Calculated properties

Sb4Se3Te3 in No. 71 by DFT (PBEsol) => formation energy per atom -0.03 eV/atom
Ag3Zr4 in No. 139 by HSE06 hybrid DFT (remark: doubtful: it includes the strain energy of another functional's geometry) => formation energy per atom -0.10 eV/atom
ZnCoZrSc in No. 216 by rSCAN => formation energy per atom -0.25 eV/atom
AuAgCs3I in No. 15 by r2SCAN meta-GGA => formation energy per atom -0.67 eV/atom